Simulation summary

Compound & Space group & System & Theory & Result & experiment \\
\hline
Ta$_2$O$_5$ (tantala) & Cmmm & -0.5% biaxial strain in the (010) plane & DFT-LDA & a 3.802 Å; length of lattice vector b 12.99 Å; c-axis length 3.829 Å; density 7.759 g/cm3; average nearest-neighbor distance ⟨d$_{NN}$⟩ 1.923 Å; shortest Ta–neighbor distance in the first coordination shell 1.895 Å & unstrained Ta2O5 (α (tetragonal)): density = 8.37 g/cm³ (296 K) \\
VTiNb$_2$S$_8$ & Cm & - & DFT (PBEsol) & a 14.30 Å; length of lattice vector b 4.798 Å; c-axis length 7.630 Å; density 3.621 g/cm3; average nearest-neighbor distance ⟨d$_{NN}$⟩ 2.309 Å; angle β between the conventional lattice vectors a and c 108.6 ° & - \\
MgSeO$_4$ (magnesium selenate) & Cmcm & - & DFT (PBE) & a 5.499 Å; length of lattice vector b 8.342 Å; c-axis length 6.658 Å; density 3.637 g/cm3; average nearest-neighbor distance ⟨d$_{NN}$⟩ 1.730 Å & - \\
CuCo & Cmmm & at 6 GPa & DFT (PBEsol) & a 2.593 Å; length of lattice vector b 4.008 Å; c-axis length 4.132 Å; density 9.472 g/cm3; average nearest-neighbor distance ⟨d$_{NN}$⟩ 2.387 Å; average Cu-site bond length (8 nearest neighbors) 2.413 Å & - \\
Ge$_2$SiN$_4$ & Pm & +2% biaxial strain in the (001) plane & DFT (PBEsol) & a 8.062 Å; length of lattice vector b 3.083 Å; c-axis length 7.854 Å; density 4.546 g/cm3; average nearest-neighbor distance ⟨d$_{NN}$⟩ 1.797 Å; shortest N–neighbor distance in the first coordination shell 1.739 Å & - \\
Fe7Ge4 & P-6m2 & - & DFT (PBE) & a 4.064 Å; c-axis length 9.945 Å; density 7.956 g/cm3; average nearest-neighbor distance ⟨d$_{NN}$⟩ 2.392 Å & - \\
In2Ga4Se3S3 & - & sheet, +6% uniaxial strain along a shortest lattice vector & DFT (PBEsol) & a 3.962 Å; length of lattice vector b 19.14 Å; average nearest-neighbor distance ⟨d$_{NN}$⟩ 2.416 Å; thickness t measured between outermost atomic centres 4.878 Å; d$_{max}$ from Ga to its first coordination shell 2.605 Å; in-plane lateral strain -1.604 % & - \\
MnCsO$_2$ & Cmce & - & PBE+U & a 6.111 Å; length of lattice vector b 13.09 Å; c-axis length 8.394 Å & - \\